Computed values

GeSi2C2Sn in I-4m2, (100) surface, 5.2 Å film / WC (remark: doubtful: the cells may differ in a second way, such as a distortion that only some of them made, so their differences needn't come from the stated change) / density of states within about 0.2 eV of the Fermi energy 0.449 states/eV per atom